DFT results

Crystal & Symmetry & System & Theory & Remark & Result \\
\hline
WSi$_3$C$_4$ & Cm & (0 1 0) surface, d$_{slab}$ = 7.7 Å & SG4 & doubtful: it includes the strain energy of another functional's geometry & surface energy γ 2.2 J m⁻² \\
alpha-arsenic tritelluride & C2/m & Te-site Au (site 3 of 3), sublattice concentration 1/18 & LDA & doubtful: it includes the strain energy of another functional's geometry & substitution energy E$_{sub}$ 1.0 eV \\